Crystal & System & Theory & Remark & in-plane normal stress of the equally strained bulk along the 5.11 Å lattice vector (positive in tension) [GPa] & Bulk stress σ$_{yy}$ at the same strain (y in-plane and perpendicular to the 5.11 Å cell edge, tension positive) [GPa] & Unsigned in-plane shear stress of the strain-matched bulk in the direction of the 5.11 Å cell edge [GPa] \\
\hline
isolated slab with 6 metal-atom layers built from bulk ferroelectric Pca21 Hf$_{0.5}$Zr$_{0.5}$O$_{2}$ in the (001) orientation & polar axis c, Hf and Zr in alternate planes, at +1.5% biaxial strain, bare, faces named by its polarization as cut & r2SCAN+rVV10 & not checked against measurements & 6.87 & 6.54 & 0.04 \\